r2SCAN meta-GGA predicts that V6Ni3Pt in Amm2 (remark: doubtful: the cell and its end members may not have kept one structure) has an energy of mixing ΔE_mix (reference states: V₃Ni₂ and V₃Pt₂, both in space group I4/mmm) of -6.606 meV per atom.